{"compound": "CdPd₅", "space_group": "C2/m, monoclinic", "method": "r²SCAN", "mean distance between the cadmium site and the 12 closest atoms [angstrom]": 2.804}